Compound, Space group, System, Method, Remark, Result
Al1 C2 Mn4 Sn1, "P-6m2, #187", -, BLYP, not the ground state, density of states within about 0.4 eV of the Fermi level 0.668 states/eV per atom; spin polarisation near the Fermi level -33.39 %; largest spin moment on one atom 2.354 μB
La2AgSi3, Fmmm, "Y substituting for La (next to 4 Ag and 8 Si), 1 in 8", r2SCAN, -, density of states within about 0.4 eV of the Fermi level 0.369 states/eV per atom